Calculated properties

(100)-oriented chalcopyrite NaPN₂ surface (space group I4̄2d) by r²SCAN+rVV10 -> surface energy σ 1.9 J/m2
Ti₃MgN₄ (space group Cmmm) by DFT-r2SCAN -> elongation of the equilibrium crystal shape 1, degree of flatness of the equilibrium particle shape 1.022, mean specific surface energy of the Wulff polyhedron 1.39 J/m2, formation energy ΔE_f for a 5 nm crystallite -1.646 eV per atom, ECS sphericity 0.81
(100)-oriented Sc₄BiTe₃ surface (space group I4/mmm) by r²SCAN+rVV10 -> surface energy σ 0.6 J/m2
(111̄)-oriented Y₂O₄ surface (space group C2/m) by DFT-r2SCAN -> H₂O adsorption energy (ΔE_ads) at a cationic metal or metalloid center -0.91 eV, NH₃ adsorption energy (ΔE_ads) at a cationic metal or metalloid center -0.84 eV, relative energy of adsorption ΔE_ad(H₂O) − ΔE_ad(NH₃) at a surface metal or metalloid ion -0.07 eV
(011̄8)-oriented TbB surface (space group R3̄m) by r²SCAN+D4 -> surface energy σ 1.3 J/m2
AlTeBr (space group Pnma) by r²SCAN+rVV10 -> average volume per atom 32 A^3/atom
Nb₂HfC₂ (space group Immm) by DFT-r2SCAN -> γ (most stable face and termination, C-rich limit) 2.19 J/m2, WF of the most easily formed facet in its most stable termination at the carbon-rich chemical potential limit 3.85 eV
(011)-oriented SnCd₃Ag₄ surface (space group Pmma) by DFT-r2SCAN -> surface energy σ 0.7 J/m2
PrRhIn2 (space group Cmcm), (170) surface by DFT-r2SCAN -> surface energy σ 1.0 J/m2
V₄AlTe₈ (space group F4̄3m) by r²SCAN+rVV10 -> formation energy -0.5 eV per atom
NiCs₂O₂ (space group I4/mmm) by r²SCAN+U+rVV10 (on a learned potential's structures, which DFT didn't relax again where its forces were small, with any size correction from that potential's own relaxations) -> diffusion barrier of oxygen vacancies along the easiest route 0.61 eV
CsPt2Se3 (space group R-3m) by r²SCAN+rVV10 -> formation energy -0.8 eV per atom
(111̄)-oriented Sc₆MgS₈ surface (space group P1̄) by DFT-r2SCAN -> work function Φ 3.4 eV
Ca₁₆N₈IF₇ (space group P1̄) by DFT-HSE06 -> calculated energy band gap 3.0 eV
ScTe₂ (space group Immm) by r²SCAN+rVV10 -> theoretical density 6.15 g/cm^3, decomposition energy (negative if stable) 56 meV per atom, cohesive energy 4.22 eV per atom, total density of states (TDOS) at E_F 0.28 per eV per atom
LaHfPd6 (space group P4/mmm), neutral Pd vacancy, Pd-rich by DFT-r2SCAN -> defect formation enthalpy ΔH_f 1.3 eV
(110)-oriented Al₂AsSe surface (space group P4/mmm) by DFT-r2SCAN -> work function Φ 3.7 eV
(001)-oriented Bi₂Pb₅S₈ surface (space group C2/m) by DFT-r2SCAN -> surface energy σ 0.2 J/m2
CsSCN (caesium thiocyanate) (space group Pnma), (011) surface plane by r²SCAN+rVV10 -> surface energy σ 0.2 J/m2
BiKP₂S₆ (space group P2₁) by r²SCAN+rVV10 -> theoretical density 3.49 g/cm^3, decomposition energy (negative if stable) -24 meV per atom, cohesive energy 3.54 eV per atom
(111)-oriented Al₂Ta₃C surface (space group P4₁32), slab: large by DFT-r2SCAN -> r²SCAN ΔE_ads(F) -2.21 eV
NiO (space group Fm-3m), (100) surface by r²SCAN+U -> H₂O adsorption energy (ΔE_ads) at a cationic metal or metalloid center -0.61 eV, NH₃ adsorption energy (ΔE_ads) at a cationic metal or metalloid center -0.74 eV, relative energy of adsorption ΔE_ad(H₂O) − ΔE_ad(NH₃) at a surface metal or metalloid ion 0.13 eV
DyK₃As₂S₈ (space group C2/c), H interstitial by r²SCAN+rVV10, against HSE06's band edges (remark: 4f levels left out) -> trap depth of the deepest defect level, relative to the nearest band edge 1.15 eV, donor ionization energy ΔE_D from the conduction band edge 1.15 eV, energy of the defect's acceptor level (E_VBM = 0) 1.62 eV, E_f(H_i⁺, E_F = E_VBM) -0.27 eV
Ga₃Co₄Zr (space group P4/mmm) by DFT-r2SCAN (remark: 83% if the elements aren't told apart) -> surface area fraction of the dominant form on the equilibrium crystal shape 47 %